Computed values

## Ho₂AlS [Cmcm]
r2SCAN+rVV10 results
bulk modulus B: 84 GPa

## FeCo₆ [C2/m]
Meep, on r2SCAN results
wire grid polarizer contrast ratio at 248 nm: 18.5 dB
wire grid polarizer transmission (248 nm): 48 %